{"compound": "tetragonal Nb₅Cu", "space_group": "No. 123", "method": "GGA-PBEsol", "bulk elastic modulus [GPa]": 182}
{"compound": "Sr2LaGaO5", "space_group": "Ima2", "method": "r2SCAN+U ΔSCF, scaled to measurement", "estimated E_abs (Ce³⁺, lowest 4f→5d) [eV]": 2.88}
{"compound": "Tl2Cd5Se8", "space_group": "I-4m2", "method": "r2SCAN+rVV10", "bulk elastic modulus [GPa]": 40}
{"compound": "triclinic Mn₇Sb₁₀O₁₈Br₈", "space_group": "No. 2", "method": "r2SCAN+U+rVV10", "E_exf [meV/Å²]": 18.1}
{"compound": "monoclinic YRuO₄", "space_group": "No. 7", "system": "(111̄) slab", "method": "r2SCAN meta-GGA", "remark": "may be polar", "surface energy [J/m^2]": 0.94}
{"compound": "tetragonal V₄Ni₅", "space_group": "No. 139", "system": "spin-unpolarized", "method": "r2SCAN meta-GGA", "ρ_calc [g/cm3]": 7.96, "cohesive energy of the solid [eV atom⁻¹]": 4.79, "electronic DOS g(EF) [per eV per atom]": 1.065}
{"compound": "monoclinic Sc₅TaC₄", "space_group": "No. 5", "method": "r2SCAN meta-GGA", "bulk elastic modulus [GPa]": 128}
{"compound": "orthorhombic Y₃ZnC₃", "space_group": "No. 51", "method": "r2SCAN+D4", "cell volume per atom [Å^3/atom]": 17.7}
{"compound": "rhombohedral YBi₁₆Sc₁₅O₄₈", "space_group": "No. 146", "method": "r2SCANh", "formation energy from the elements [eV atom⁻¹]": -2.54}
{"compound": "tetragonal LuPb₂", "space_group": "No. 139", "system": "(001) slab", "method": "r2SCAN meta-GGA", "remark": "on (001), next to Lu", "energy of dissociatively adsorbed NH₃ with adjacent fragments, using the r²SCAN functional [eV]": 0.09}
{"compound": "triclinic Bi₇CoSb₂₄S₄₈", "space_group": "No. 1", "method": "r2SCAN+rVV10", "cell volume per atom [Å^3/atom]": 24.9}
{"compound": "Lu5Pb3", "space_group": "P63/mcm", "method": "r2SCAN meta-GGA", "ρ_calc [g/cm3]": 11.49, "energy relative to competing phases [meV per atom]": -73, "cohesive energy of the solid [eV atom⁻¹]": 4.35, "electronic DOS g(EF) [per eV per atom]": 0.49}